Simulation summary

Task: estimate the r²SCAN result for beta1-ZnNi.
Answer: mass per unit volume 8.91 g/cm³, E_compound − E_competing phases -51 meV atom⁻¹, cohesion energy 3.32 eV atom⁻¹ and N(E_F) 0.27 per eV per atom